| compound | space group | case | functional | remark | result | experimental value |
|---|---|---|---|---|---|---|
| trigonal PtTe$_{2}$ | P$\bar{3}$m1, trigonal | (10$\bar{1}$0) in-plane biaxial strain of -2% | PBE+D3(BJ) | - | unit cell dimension c 4.999 Å; D$_{calc}$ 10.58 g cm⁻³; mean NN distance 2.689 Å; smallest first-neighbour distance of tellurium 2.689 Å; d$_{max}$ from Te to its first coordination shell 2.709 Å; lattice strain Δd/d$_{0}$ of the (10$\bar{1}$0) planes 1.508 % | unstrained PtTe2 (CdI2 type, P-3m1): a = 4.01, c = 5.201 Å; unstrained PtTe2 (moncheite, P-3m1): density = 10.16 g/cm³ |
| defect chalcopyrite HgGa$_{2}$Se$_{4}$ | - | (110) in-plane biaxial strain of -2% | r2SCAN | - | unit cell dimension c 10.63 Å; D$_{calc}$ 6.104 g cm⁻³; mean NN distance 2.446 Å; smallest first-neighbour distance of gallium 2.405 Å; d$_{max}$ from Ga to its first coordination shell 2.420 Å; lattice strain Δd/d$_{0}$ of the (110) planes 1.454 % | unstrained HgGa2Se4 (defect chalcopyrite, I-4): a = 5.715, c = 10.78 Å (298 K), density = 6.18 g/cm³ |
| Pd8PI | P-4 | -2% uniaxial strain along [110] | PBE | - | unit cell dimension c 5.972 Å; D$_{calc}$ 10.16 g cm⁻³; mean NN distance 2.402 Å; smallest first-neighbour distance of palladium 2.332 Å; d$_{max}$ from Pd to its first coordination shell 2.427 Å; mean strain normal to the load axis 0.819 % | - |
| MgCd3Cu2O6 | P3m1 | +1.6% biaxial strain in the (0001) plane | r2SCAN | doubtful | unit cell dimension c 14.54 Å | - |
| CsRbSn2Br6 | P4/mmm | +2% biaxial strain in the (100) plane | r2SCAN | - | unit cell dimension c 23.79 Å; D$_{calc}$ 3.787 g cm⁻³; mean NN distance 3.165 Å; smallest first-neighbour distance of bromine 2.899 Å; d$_{max}$ from Br to its first coordination shell 3.018 Å; lattice strain Δd/d$_{0}$ of the (100) planes -0.562 % | - |
| graphite (C) | P63/mmc | - | rVV10 | doubtful | unit cell dimension c 6.734 Å | a = 2.46, c = 6.7 Å (graphite, 300 K) |
| rhombohedral ordered Ga$_{0.5}$Al$_{0.5}$ | R$\bar{3}$m, rhombohedral | (10$\bar{1}$0) in-plane biaxial strain of -1.5% | PBE | doubtful | unit cell dimension c 13.60 Å | - |
| rhombohedral CaZn$_{3}$O$_{4}$ | R3m, rhombohedral | [11$\bar{2}$0] axis strained uniaxially by -1.2% | PBEsol | - | unit cell dimension c 32.73 Å; D$_{calc}$ 4.818 g cm⁻³; mean NN distance 1.984 Å; smallest first-neighbour distance of calcium 2.120 Å; d$_{max}$ from Ca to its first coordination shell 2.263 Å; mean strain normal to the load axis 0.462 % | - |
| tetragonal CsSnI$_{2}$Br | P4/mmm, tetragonal | ordered, space group Pmmm | PBEsol | - | unit cell dimension c 6.149 Å; D$_{calc}$ 4.480 g cm⁻³; mean NN distance 3.218 Å | - |
| WMo3S6Se2 | P-6m2 | +1.5% uniaxial strain along [11-20] | PBE+D3(BJ) | - | unit cell dimension c 24.42 Å; D$_{calc}$ 6.308 g cm⁻³; mean NN distance 2.430 Å; smallest first-neighbour distance of sulfur 2.402 Å; d$_{max}$ from S to its first coordination shell 2.415 Å; mean strain normal to the load axis -0.273 % | - |
| rhombohedral Cu$_{6}$InAuS$_{4}$ | R$\bar{3}$, rhombohedral | (10$\bar{1}$0) in-plane biaxial strain of -1% | PBEsol | - | unit cell dimension c 20.12 Å | - |
| Ta2CN | P4/nmm | +1% biaxial strain in the (100) plane | PBE | - | unit cell dimension c 9.032 Å; D$_{calc}$ 14.41 g cm⁻³; mean NN distance 2.211 Å; smallest first-neighbour distance of carbon 2.198 Å; d$_{max}$ from C to its first coordination shell 2.225 Å; lattice strain Δd/d$_{0}$ of the (100) planes -0.747 % | - |
| tetragonal ordered Cs$_{0.5}$Rb$_{0.5}$ | P4/mmm, tetragonal | (100) in-plane biaxial strain of +1% | PBE | - | unit cell dimension c 7.420 Å; D$_{calc}$ 1.727 g cm⁻³; mean NN distance 5.283 Å; smallest first-neighbour distance of rubidium 5.283 Å; d$_{max}$ from Rb to its first coordination shell 5.357 Å; lattice strain Δd/d$_{0}$ of the (100) planes -0.399 % | - |
| tetragonal Mo$_{6}$PtAl | P$\bar{4}$m2, tetragonal | [100] axis strained uniaxially by +3% | PBEsol | - | unit cell dimension c 9.839 Å; D$_{calc}$ 10.79 g cm⁻³; mean NN distance 2.534 Å; smallest first-neighbour distance of platinum 2.749 Å; d$_{max}$ from Pt to its first coordination shell 2.827 Å; mean strain normal to the load axis -0.662 % | - |
| trigonal Zr$_{3}$Mo$_{3}$C$_{2}$N$_{4}$ | P3m1, trigonal | - | r2SCAN | doubtful | unit cell dimension c 17.13 Å; ⟨d⟩ from the Zr site to its 6 NNs 2.300 Å | - |
| trigonal MgZn$_{2}$O$_{3}$ | P3m1, trigonal | (10$\bar{1}$0) in-plane biaxial strain of +0.75% | PBEsol | - | unit cell dimension c 15.63 Å; D$_{calc}$ 4.705 g cm⁻³; mean NN distance 1.977 Å; smallest first-neighbour distance of zinc 1.979 Å; d$_{max}$ from Zn to its first coordination shell 1.992 Å; lattice strain Δd/d$_{0}$ of the (10$\bar{1}$0) planes -0.810 % | - |
| ZrO2 | P42/nmc | - | PBEsol | doubtful | unit cell dimension c 5.177 Å | a = 3.572, c = 5.192 Å (tetragonal, 298 K, in oxidized Zr(Cr0.15Fe0.85)2 powder, XRD Rietveld) |
| 8H-SiC | - | (10$\bar{1}$0) in-plane biaxial strain of +0.8% | PBEsol | - | unit cell dimension c 20.30 Å; D$_{calc}$ 3.180 g cm⁻³; mean NN distance 1.888 Å; smallest first-neighbour distance of carbon 1.887 Å; d$_{max}$ from C to its first coordination shell 1.905 Å; lattice strain Δd/d$_{0}$ of the (10$\bar{1}$0) planes -0.276 % | unstrained SiC (8H, P63mc): a = 3.078, c = 20.108 Å; unstrained SiC (α (mainly 6H), P63mc): density = 3216 kg/m³ (ceramic, hot-pressed, Al-based sintering aid) |
| hexagonal ordered AlSe$_{0.5}$S$_{0.5}$ | P$\bar{6}$m2, hexagonal | - | PBE+D3(BJ) | doubtful | unit cell dimension c 15.99 Å | - |
| GaAl3N4 | R-3m | +1.5% biaxial strain in the (11-20) plane | PBE | - | unit cell dimension c 29.01 Å; D$_{calc}$ 4.777 g cm⁻³; mean NN distance 2.062 Å; smallest first-neighbour distance of aluminum 2.049 Å; d$_{max}$ from Al to its first coordination shell 2.086 Å; lattice strain Δd/d$_{0}$ of the (11$\bar{2}$0) planes -0.426 % | - |
| tetragonal TiNiSi$_{2}$ | P4/mmm, tetragonal | (010) in-plane biaxial strain of -0.75% | PBEsol | - | unit cell dimension c 3.468 Å; D$_{calc}$ 5.458 g cm⁻³; mean NN distance 2.555 Å; smallest first-neighbour distance of nickel 2.555 Å; d$_{max}$ from Ni to its first coordination shell 2.672 Å | - |
| Ga3PAs2 | P63mc | -0.8% biaxial strain in the (10-10) plane | PBEsol | - | unit cell dimension c 19.33 Å; D$_{calc}$ 5.011 g cm⁻³; mean NN distance 2.391 Å; smallest first-neighbour distance of phosphorus 2.354 Å; d$_{max}$ from P to its first coordination shell 2.392 Å; lattice strain Δd/d$_{0}$ of the (10$\bar{1}$0) planes 0.481 % | - |
| tetragonal MnCo$_{4}$Ni$_{3}$ | P$\bar{4}$m2, tetragonal | (100) in-plane biaxial strain of -1.6% | PBEsol | - | unit cell dimension c 6.832 Å; D$_{calc}$ 9.300 g cm⁻³; mean NN distance 2.408 Å; smallest first-neighbour distance of cobalt 2.392 Å; d$_{max}$ from Co to its first coordination shell 2.498 Å; lattice strain Δd/d$_{0}$ of the (100) planes 1.811 % | - |
| tetragonal KAgTe | P4/nmm, tetragonal | [100] axis strained uniaxially by +1% | PBEsol | - | unit cell dimension c 7.841 Å; D$_{calc}$ 5.167 g cm⁻³; mean NN distance 3.081 Å; smallest first-neighbour distance of tellurium 2.882 Å; d$_{max}$ from Te to its first coordination shell 2.899 Å; mean strain normal to the load axis -0.231 % | - |